Calculated properties

compound & symmetry & system & functional & remark & result & lab value \\
\hline
AlIn$_2$ScO$_6$ & R3 & - & PBEsol & - & average electron effective mass 0.33 mₑ & - \\
TiHf$_5$N$_6$ & P2/m & - & PBEsol & - & mean distance between the titanium site and the 6 closest atoms 2.202 Å & - \\
ordered Ga$_{0.25}$Al$_{0.75}$N & R-3m & biaxial ε$_∥$ = -0.75%, (11-20) plane & MACE-MPA-0 (machine-learned potential) & - & strain energy per atom 1.747 meV atom⁻¹; mean in-plane stress (negative in compression) -4.356 GPa & - \\
rutile titanium dioxide & P4$_2$/mnm & shear strain of +1.5% between the [001] and [100] directions & PBEsol & without LO-TO splitting & top zone-centre optical mode 794 cm⁻¹ & unstrained TiO2 (rutile, P42/mnm): highest zone-centre phonon 826 cm⁻¹ (Raman-active B2g mode) \\
Sn2Si3 & Imm2 & +2.25% shear strain between [100] and [001] & PET-OMAD-S (machine-learned potential) & - & strain energy per atom 1.467 meV atom⁻¹; shear stress 0.811 GPa & - \\
Cr$_4$MgO$_8$ & F-43m & FM & PBE & - & magnetic moment per atom 0.77 μB/atom & - \\
MgSiSb2 & I-42d & - & HSE06@PBE & - & theoretical min. direct gap 1.408 eV & - \\
ordered GaSe$_{0.5}$S$_{0.5}$ & - & atomically thin sheet, +0.5% equibiaxial in-plane strain & PBE & doubtful & orientationally averaged effective hole mass (harmonic average) 2.398 mₑ & - \\
ordered MgS$_{0.5}$Se$_{0.5}$ & P-4m2 & - & HSE06 & - & theoretical band gap E$_g$ 3.74 eV & - \\
BiSbSeTe$_2$ & Cm & biaxial ε$_∥$ = +4.5%, (001) plane & PBE+D3(BJ) & - & strain energy per atom 19.33 meV atom⁻¹; mean in-plane stress (negative in compression) 2.078 GPa & - \\
BaSrTi2O6 & Pmm2 & -1% biaxial strain in the (100) plane & PBEsol & - & b-axis lattice constant 7.782 Å & - \\
Nb$_2$Ta$_2$SSe$_7$ & - & atomically thin sheet & PBE & - & electronic DOS in a window of about ±0.2 eV centered on the Fermi energy 0.586 states/eV per atom & - \\
Sr$_2$NaCBr & P4mm & - & r²SCAN & - & electronic DOS in a window of about ±0.2 eV centered on the Fermi energy 0.215 states/eV per atom & - \\
NiCo$_5$Ti$_4$ & P4/mmm & - & PBE & - & cell volume per atom 12.7 Å3/atom & - \\
InBNP & P3m1 & - & PBE0 & - & theoretical min. direct gap 1.392 eV & - \\
ordered Si$_{0.0625}$Ge$_{0.9375}$ & P3m1 & - & r²SCAN & - & theoretical min. direct gap 0.147 eV & - \\